DFT results

## hexagonal SnSSe [P63mc]
r2SCAN+D3(BJ) results
lowest zone-centre optic mode frequency (negative when imaginary): 25.02 1/cm

## monoclinic ordered Sr0.5Ca0.5Bi2O4 [Cm]
r2SCAN+D3(BJ) results
lowest zone-centre optic mode frequency (negative when imaginary): 33.62 1/cm

## tetragonal Ca2AuCu [P4/mmm]
MACE-MPA-0 (machine-learned potential) results
lowest zone-centre optic mode frequency (negative when imaginary): 35.94 1/cm

## hexagonal ScCu2In3 [P6/mmm]
PET-OMat-S (machine-learned potential) results
lowest zone-centre optic mode frequency (negative when imaginary): -61.74 1/cm

## rhombohedral titanium diselenide (TiSe2) [R3m]
HSE06+D3(BJ) results
lowest zone-centre optic mode frequency (negative when imaginary): 106.0 1/cm

## rhombohedral ordered AlP0.5Sb0.5 [R3m]
r²SCAN results
lowest zone-centre optic mode frequency (negative when imaginary): 80.67 1/cm
Tr(κ_L)/3 at room temperature: 38.42 W/m·K
in-plane (⊥ c) lattice thermal conductivity at room temperature: 42.39 W/m·K
lattice thermal conductivity in the c direction at room temperature: 30.49 W/m·K
mean phonon thermal conductivity κ_ph at room temperature, excluding phonon-isotope scattering: 39.43 W/m·K

## Ge2MgS2Te [P3m1]
PET-OMAD-S (machine-learned potential) results
lowest zone-centre optic mode frequency (negative when imaginary): 49.94 1/cm

## orthorhombic TaPt5 [Cmmm], under 8 GPa pressure
PBEsol results
lowest zone-centre optic mode frequency (negative when imaginary): 103.7 1/cm

## Ca4N2ClI [P-6m2]
PBEsol results
lowest zone-centre optic mode frequency (negative when imaginary): 62.91 1/cm
relative permittivity ε_r (electronic contribution, averaged over directions): 5.299
long-wavelength index of refraction (isotropic average): 2.302
birefringence (n_e − n_o): -0.061

## NaSnAs [P63mc]
PBEsol+D3(BJ) results
lowest zone-centre optic mode frequency (negative when imaginary): 41.68 1/cm

## tetragonal TaNiCu2 [P4/mmm]
PBEsol results
lowest zone-centre optic mode frequency (negative when imaginary): 136.5 1/cm

## tetragonal cupric oxide (CuO) [P42/mmc]
vdW-DF3-opt2 results
lowest zone-centre optic mode frequency (negative when imaginary): 171.9 1/cm

## monoclinic K2H2S [C2/c]
r²SCAN results
lowest zone-centre optic mode frequency (negative when imaginary): 43.69 1/cm
relative permittivity ε_r (electronic contribution, averaged over directions): 3.044
long-wavelength index of refraction (isotropic average): 1.745

## rhombohedral ordered Cd0.8Hg0.2S0.6Te0.4 [R3m], applied [11-20]–[1-100] shear of +2.25%
PET-OMat-S (machine-learned potential) results
lowest zone-centre optic mode frequency (negative when imaginary): 19.22 1/cm

## beta-mercury sulfide [F-43m], +0.5% [001] uniaxial strain
optPBE-vdW results
lowest zone-centre optic mode frequency (negative when imaginary): 149.5 1/cm

## tetragonal ordered SnS0.5Se0.5 [I41/amd], using the Pb2SSe cell parameters
BEEF-vdW results
lowest zone-centre optic mode frequency (negative when imaginary): -106.3 1/cm

## HfSi3CGe3 [Pmm2]
HSEsol results
lowest zone-centre optic mode frequency (negative when imaginary): 22.11 1/cm

## orthorhombic ordered Ta0.5Nb0.5Mo3 [Amm2]
PBEsol results
lowest zone-centre optic mode frequency (negative when imaginary): 152.9 1/cm
EPC constant λ: 0.268
electron mean free path at room temperature: 17.50 nm

## ZnY3N [Pmmm]
LDA results
lowest zone-centre optic mode frequency (negative when imaginary): 66.47 1/cm

## trigonal ordered Cd0.25Zn0.75S0.75Te0.25 [P3m1], +0.75% [1-100] uniaxial strain
HSE06 results
lowest zone-centre optic mode frequency (negative when imaginary): 40.52 1/cm

## orthorhombic Sr3GeO [Imma], using the Ba3GeO cell parameters
PBEsol results
lowest zone-centre optic mode frequency (negative when imaginary): 18.00 1/cm

## Cs2KLa3Te6 [C2/m]
r2SCAN+D3(BJ) results
lowest zone-centre optic mode frequency (negative when imaginary): 48.00 1/cm
relative permittivity ε_r (electronic contribution, averaged over directions): 5.528
long-wavelength index of refraction (isotropic average): 2.351

## tetragonal Ba2IrO4 [I4/mmm], -0.5% [110] uniaxial strain
PBEsol results
lowest zone-centre optic mode frequency (negative when imaginary): 93.86 1/cm

## tetragonal MnFeZn4 [P4/mmm]
PET-OMat-S (machine-learned potential) results
lowest zone-centre optic mode frequency (negative when imaginary): 66.68 1/cm

## Na2Li2CaP2 [R-3m]
SG4 results
lowest zone-centre optic mode frequency (negative when imaginary): 137.0 1/cm

## ScIn3BN5 [R3m]
PET-MAD-S 1.6 (machine-learned potential) results
lowest zone-centre optic mode frequency (negative when imaginary): -320.1 1/cm

## PtNi3O6 [R3], +1% biaxial strain in the (0001) plane
PBEsol results
lowest zone-centre optic mode frequency (negative when imaginary): 175.5 1/cm

## palmierite-type Ba3P2O8
r²SCAN results
lowest zone-centre optic mode frequency (negative when imaginary): 66.87 1/cm
relative permittivity ε_r (electronic contribution, averaged over directions): 3.111
long-wavelength index of refraction (isotropic average): 1.764
birefringence (n_e − n_o): -0.006
expt.: refractive index = 1.514 (at 589 nm, least principal value)

## orthorhombic Zn7S3Te4 [Imm2], applied [001]–[100] shear of +1.5%
HSE06 results
lowest zone-centre optic mode frequency (negative when imaginary): 37.93 1/cm

## ScAs3S6 [R3m]
rVV10 results
lowest zone-centre optic mode frequency (negative when imaginary): -37.87 1/cm

## tetragonal Pt2AuLi3 [P4/mmm], under 3 GPa pressure
CHGNet 0.3.0 (machine-learned potential) results
lowest zone-centre optic mode frequency (negative when imaginary): 36.87 1/cm

## trigonal Ta6CN5 [P-31m]
PET-MAD-S 1.6 (machine-learned potential) results
lowest zone-centre optic mode frequency (negative when imaginary): 124.7 1/cm